DFT results

vdW-DF2 predicts that cubic TaIrCoCu [#216] has a D(E) averaged from about 0.2 eV below to about 0.2 eV above E$_F$ of 0.355 states/eV per atom and an average band velocity magnitude at E$_F$ of 3.365 10⁵ m/s.